DFT results

a single Au adatom on monolayer WS2 under 1.5% of biaxial tension by r2SCAN+rVV10 => distance to the nearest S atom (at the easiest hop's saddle) 2.65 Å, height above the clean surface's outermost atom (at the easiest hop's saddle) 2.05 Å, Bader charge (at the easiest hop's saddle) -0.01 e, magnitude of its Hirshfeld spin moment (at the easiest hop's saddle) 0.60 μB
a single Co adatom on monolayer 1T-PtS2 by r2SCAN+rVV10 => distance to the nearest S atom (at its lowest site) 2.18 Å, height above the clean surface's outermost atom (at its lowest site) 1.02 Å, Bader charge (at its lowest site) 0.62 e, magnitude of its Hirshfeld spin moment (at its lowest site) 1.46 μB
one Cu adatom on 0.25 ML S/Pt(111) by r2SCAN+rVV10 (remark: the program warned about an electronic state; the added element's arrangement is assumed) => distance to the nearest S atom (at its lowest site) 2.40 Å, height above the clean surface's outermost atom (at its lowest site) 0.30 Å, Bader charge (at its lowest site) 0.46 e, magnitude of its Hirshfeld spin moment (at its lowest site) 0.00 μB